Q: What does SevenNet-0 (machine-learned potential) give for Cs₂InF₅ in P4/mmm, No. 123 (remark: without LO-TO splitting)?
A: The ω_max(Γ) is 455 cm-1.

Q: What does PET-OMAD-S (machine-learned potential) give for MgCd₅ZnTe₇ in R3m, No. 160 (remark: without LO-TO splitting)?
A: The ω_max(Γ) is 261 cm-1.

Q: What does AM05 give for Ba₂SnOS₃ in Immm, No. 71 (remark: without LO-TO splitting)?
A: The ω_max(Γ) is 480 cm-1.

Task: estimate the r²SCAN result for CaLaPTe in R3m (remark: without LO-TO splitting).
Answer: ω_max(Γ) 235 cm-1

Task: estimate the HSE06 result for IrGa4Al in I4/mcm (remark: without LO-TO splitting).
Answer: ω_max(Γ) 478 cm-1

Q: What does PET-OMat-S (machine-learned potential) give for Na₃GaI₄ in I4/mmm, No. 139 (remark: without LO-TO splitting)?
A: The ω_max(Γ) is 120 cm-1.

Task: estimate the PBEsol result for TiPdCuIn in F4̄3m, No. 216 (remark: without LO-TO splitting).
Answer: ω_max(Γ) 203 cm-1

Task: estimate the r²SCAN result for BeO in P4₂/mnm, No. 136 (remark: without LO-TO splitting).
Answer: ω_max(Γ) 989 cm-1
In experiments on BeO (bromellite, P63mc), the highest zone-centre phonon is 1097 cm⁻¹ (Raman).